Compound  System  Method  Remark  Equilibrium coverage at 200 °C and 10 Pa NH3 [per nm²]  Equilibrium coverage at 300 °C and 10 Pa NH3 [per nm²]  Equilibrium coverage at 400 °C and 10 Pa NH3 [per nm²]
Al/Cu-terminated θ-CuAl2(101) slab with adsorbed NH3  lateral cell area: 1.41 nm²  harmonic free energies on rev-vdW-DF2  not checked against measurements; rough, and ignores reactions  0.0  0.0  0.0